Calculated properties

- reactant complex of the gas-phase abstraction Ir(EtCp)(CO)2 + NH2 → Ir(cyclo[C(CH2CH2)CHCHCHCH])(CO)2 + NH3, doublet: ωB97M-V//ωB97X-D3(BJ) (remark: not checked against measurements) H_rel (298 K, separated reactants as zero) -15.3 kJ mol⁻¹
- Mo(CO)6 adsorbed on fluorinated rutile TiO2(110), with 5.2 terminal F and 5.2 bridging F per nm², coverage 0.87 per nm², intact: r²SCAN+rVV10 (remark: the gap nearly closes, so it's sensitive to the cell and method; the surface is metastable, as it has a lower form) E_def(surface) 0.01 eV, adsorbate distortion energy 0.01 eV, interaction energy between the deformed adsorbate and the deformed surface -0.52 eV, nonlocal correlation contribution to the adsorption energy (dispersion) -0.35 eV
- an O vacancy near the interface of amorphous Al2O3 on amorphous SiO2, 0.5 Å into the amorphous SiO2 from interface 1, total charge 0, reaction: the O vacancy + H2 → 2 H on its cations: r²SCAN + harmonic transition-state theory (remark: one path at one site in one model; only H's modes are counted; no tunnelling; not checked against measurements) forward kinetic isotope effect, k_H/k_D, at 125 °C 1.8, forward kinetic isotope effect, k_H/k_D, at 400 °C 2.0, kinetic isotope effect on the reverse rate constant, k_H/k_D, at 125 °C 2.5, kinetic isotope effect on the reverse rate constant, k_H/k_D, at 400 °C 1.8
- the reaction CH3CH(CH3)OH* → CH3CH(CH3)O* + H* on Rh(111) precovered with 1.9 (MeCp) per nm², 1.57 nm² cell: RPBE//rev-vdW-DF2 (remark: the reactant is unbound in this method, so this means little) forward activation barrier from the adsorbed reactant 0.82 eV
- NiAl (Pm-3m), under a constant hydrostatic pressure of 4 GPa, in shear on (110) along [001], other stresses relaxed, stress and strain counted from the hydrostatic state: RPBE τ_true(γ = 1.4%) 1.66 GPa, τ_true(γ = 3.5%) 4.13 GPa, τ_true(γ = 7%) 8.02 GPa, τ_true(γ = 10.5%) 11.3 GPa, τ_true(γ = 14%) 13.8 GPa, τ_true(γ = 17.5%) 15.4 GPa
- layered perovskite Sr4Ti3O10 (Ruddlesden-Popper type) with Ca occupying 2 of the Sr sites in every 2 formula units, lowest arrangement found, stress-free, space group Pc, the ideal Ruddlesden-Popper cell's axes a ≤ b, single domain at 0 K and fixed strain: DFT-LDA (remark: the same calculation in r2SCAN+rVV10 missed its lab check; the Ruddlesden-Popper cell can't hold tilts that may lower it; the cell is polar, so this may be a frozen ferroelectric's response) lowest principal static dielectric constant 34.9, intermediate principal static dielectric constant 99.4, largest principal static dielectric constant 119
- hydroxyl-covered (0001) face of alpha-Al2O3 with 15.3 bridged OH groups/nm², band of the Al-O stretch of OH bonded to two Al and Hf (one mode per cell) at the reacting site after the step O-H* + HfI4 → O-HfI3* + HI, 1.4 nm² cell: GGA-PBEsol (remark: not checked against measurements; the product may have lower forms; less sure, as it couples to atoms that were held; rough, from few k-points) infrared intensity per cell, sum of the two in-plane polarizations 220 km/mol
- bond scission of adsorbed CHCHCHCH that gives CHCHCH* and CH* on the Al-terminated (10-11) surface of Ni2Al3: rev-vdW-DF2 d_TS(C–C) of the breaking bond 2.07 Å, abs(ν_imag) at the TS, rigid slab 493 cm⁻¹, q_ads(TS), net Bader charge -3.46 e, ZPE(TS) − ZPE(reactant state) -0.12 eV
- zinc-doped Hf0.5Zr0.5O2, antipolar orthorhombic phase (Pbca), 3.12% of cation sites doped, 1.56% of oxygen sites vacant as compensation, clamped to the polar phase's (111) plane at +2% biaxial strain, in its own lowest orientation, one quasi-random Zr16Hf15ZnO63 cell: r²SCAN+rVV10 average AIM (Bader) charge of Zn 1.38 e, average AIM (Bader) charge of Hf 2.73 e, average AIM (Bader) charge of Zr 2.69 e, average AIM (Bader) charge of O -1.35 e
- reaction TaH3(NH3)Cp2* → TaH2(NH3)Cp2* + H* on N-terminated ε-TaN(10-11): harmonic transition-state theory on rev-vdW-DF2 (remark: this method missed its lab check on barriers; an adsorbate's ring lies on the surface, and has nearly left its metal; a lower path, on which other bonds change too, may exist) decadic logarithm of the forward rate coefficient in s⁻¹ at 200 °C 9.1, decadic logarithm of the forward rate coefficient in s⁻¹ at 300 °C 9.8, decadic logarithm of the forward rate coefficient in s⁻¹ at 400 °C 10.3, log10 of the backward rate constant in site⁻¹ s⁻¹ at 300 °C and unit coverages -3.3
- tetragonal SrTiO3 (I4/mcm), Au on Ti's site, charge 0, spin 1/2, about C1 symmetry, nucleus: O with 1 Ti at 1.97 Å, 1 Au at 1.99 Å and 3 Sr at 2.59 to 2.91 Å, 1.99 Å from the atom with the most spin: HSE (remark: this charge is never the stable one; some of the distortion may be the host's own) principal component of A(¹⁷O) with the smallest absolute value -8.30 MHz, ¹⁷O principal hyperfine coupling constant (middle by magnitude) -8.32 MHz, oxygen-17 hyperfine interaction tensor eigenvalue farthest from zero -21.3 MHz, core spin-polarisation contribution to A_iso(¹⁷O) 3.04 MHz
- a-SiO2 terminated by OH at an areal density of 4.1 nm⁻², gain peak (mostly the symmetric C-H stretch of CH2 bonded to two C) in the infrared difference spectrum (after less before, reacting groups only, field normal to the surface, 20 cm-1 line width) of the step O-H* + O-Si(nPr)Cl2* → (O)2Si(nPr)Cl* + HCl (earlier: Si(nPr)Cl3 binds at O-H and loses Cl as HCl), 1.5 nm² cell: r²SCAN+rVV10 (remark: not checked against measurements; one small patch, and a learned potential made the glass; the product may have lower forms) infrared intensity per cell of a single line as high as the gain peak 24 km/mol